[r2SCAN] Cu in Fm-3m, Al-O pair (Al on Cu's site and interstitial O), 108-site supercell, 3.24 Å apart, sharing 3 host neighbours, O beside 6 Cu: shortest O-Cu distance = 1.95 Å